Simulation summary

Crystal & Space group & System & Functional & Lowest optical phonon frequency at Γ (imaginary shown as negative) [cm⁻¹] \\
\hline
intermetallic Ca4AuCu & I422 & +1% biaxial strain in the (001) plane & r²SCAN & -45.54 \\